Simulation summary

At the LDA level, ZrCo3Ni3Si6 (zirconium cobalt nickel silicide) in Cmm2 (remark: doubtful: the smearing may have much effect on the result) shows a net magnetic moment μ of 0.00 μ_B/atom.